Calculated properties

PdNiAgIn2 [P3m1], at 12 GPa; DFT-PBEsol; mean density of states in a window of roughly ±0.2 eV centred on E$_{F}$ 0.496 states/eV per atom; direction-averaged Drude plasma frequency 6.544 eV; Drude plasma frequency for light polarized in the basal plane 6.965 eV; c-axis unscreened plasma energy 5.606 eV; bulk resistivity × MFP, directional mean 8.961 10⁻¹⁶ Ω m²; ρλ figure of merit for basal-plane transport 8.288 10⁻¹⁶ Ω m²